{"formula": "SiF adlayer on the Rh(111) surface", "case": "simulation cell of 1.01 nm² in the surface plane", "xc": "r2SCAN+rVV10//rev-vdW-DF2", "remark": "the surface itself rearranges; the slab's lower magnetic state isn't used", "adlayer energy of formation normalized per adsorbate, 11.9 adsorbates per nm², reference gases HF, SiH4 and H2 [eV]": -2.90}
{"formula": "Al adatom layer on Al/Co-terminated CoAl(110)", "case": "simulation cell of 0.91 nm² in the surface plane", "xc": "RPBE//rev-vdW-DF2", "remark": "not checked against measurements", "mean formation energy per adsorbate under Al-rich conditions (μ_Al of the bulk solid) at 1.1 nm⁻² [eV]": -0.34, "mean formation energy per adsorbate under Al-rich conditions (μ_Al of the bulk solid) at 4.4 nm⁻² [eV]": -0.40, "mean formation energy per adsorbate under Al-rich conditions (μ_Al of the bulk solid) at 6.6 nm⁻² [eV]": -0.42, "mean formation energy per adsorbate under Al-rich conditions (μ_Al of the bulk solid) at 8.8 nm⁻² [eV]": -0.43, "mean formation energy per adsorbate under Al-rich conditions (μ_Al of the bulk solid) at 11.0 nm⁻² [eV]": -0.45, "mean formation energy per adsorbate under Al-rich conditions (μ_Al of the bulk solid) at 13.2 nm⁻² [eV]": -0.45}
{"formula": "adlayer of atomic Sc on Sc/Si-terminated ScSi(010) (axes c < a < b)", "case": "simulation cell of 1.16 nm² in the surface plane", "xc": "r2SCAN+rVV10//rev-vdW-DF2", "remark": "not checked against measurements; may include the slab's own magnetism", "mean formation energy per adsorbate under Sc-rich conditions (μ_Sc of the bulk solid) at 6.9 nm⁻² [eV]": 0.19}
{"formula": "SiCl adlayer on Si-terminated CoSi2(111)", "case": "simulation cell of 1.12 nm² in the surface plane", "xc": "r2SCAN+rVV10//rev-vdW-DF2", "remark": "not checked against measurements; the surface itself rearranges", "adlayer energy of formation normalized per adsorbate, 11.7 adsorbates per nm², reference gases SiH4, HCl and H2 [eV]": -0.89}
{"formula": "NH adlayer on the Ir(211) surface", "case": "simulation cell of 1.09 nm² in the surface plane", "xc": "rev-vdW-DF2", "mean formation energy per adsorbate at 0.9 per nm², against NH3(g) and H2(g) [eV]": -0.43, "mean formation energy per adsorbate at 3.7 per nm², against NH3(g) and H2(g) [eV]": -0.19, "mean formation energy per adsorbate at 5.5 per nm², against NH3(g) and H2(g) [eV]": 0.01, "mean formation energy per adsorbate at 7.3 per nm², against NH3(g) and H2(g) [eV]": 0.16, "mean formation energy per adsorbate at 9.1 per nm², against NH3(g) and H2(g) [eV]": 0.29, "mean formation energy per adsorbate at 11.0 per nm², against NH3(g) and H2(g) [eV]": 0.38}
{"formula": "adlayer of atomic Si on Si/Ti-terminated C54-TiSi2(131) (axes a < b < c)", "case": "simulation cell of 1.11 nm² in the surface plane", "xc": "optB88-vdW//rev-vdW-DF2", "remark": "not checked against measurements", "mean formation energy per adsorbate at 17.2 per nm², against SiH4(g) and H2(g) [eV]": -0.06}
{"formula": "CHC adsorbed on Hf/N-terminated HfN(100)", "case": "simulation cell of 1.03 nm² in the surface plane", "xc": "optB88-vdW//rev-vdW-DF2", "remark": "not checked against measurements", "mean formation energy per adsorbate at 2.9 per nm², against CH4(g) and H2(g) [eV]": 2.95, "mean formation energy per adsorbate at 4.9 per nm², against CH4(g) and H2(g) [eV]": 3.02, "mean formation energy per adsorbate at 5.8 per nm², against CH4(g) and H2(g) [eV]": 3.05, "mean formation energy per adsorbate at 6.8 per nm², against CH4(g) and H2(g) [eV]": 3.09}
{"formula": "CH adlayer on the Mo(111) surface", "case": "simulation cell of 1.2 nm² in the surface plane", "xc": "optB88-vdW//rev-vdW-DF2", "mean formation energy per adsorbate at 0.8 per nm², against CH4(g) and H2(g) [eV]": 0.63, "mean formation energy per adsorbate at 3.3 per nm², against CH4(g) and H2(g) [eV]": 0.43, "mean formation energy per adsorbate at 5.8 per nm², against CH4(g) and H2(g) [eV]": 0.41}